Calculated properties

According to TASK, the neutral point defect In_i in tetragonal intermetallic Ca2Pt3InAl4 in P-4m2, no. 115 (periodic cell with 30 atoms) has a DOS within ~0.4 eV of E_F of 0.370 states/eV per atom. According to r²SCAN+rVV10, the neutral point defect Ni_Si in orthorhombic TiNiSi in Pnma, no. 62 (periodic cell with 24 atoms) has a DOS within ~0.4 eV of E_F of 0.635 states/eV per atom. At the r²SCAN level, the point defect Li_Au in rhombohedral intermetallic Y4AuCu2Zn in R-3m, no. 166 (1 out of 4) shows a DOS within ~0.4 eV of E_F of 0.667 states/eV per atom. At the r²SCAN level, the point defect In_Ga in hexagonal Sc3GaO (scandium gallium oxide) in P63/mmc, no. 194 (1 out of 6) shows a DOS within ~0.4 eV of E_F of 0.779 states/eV per atom.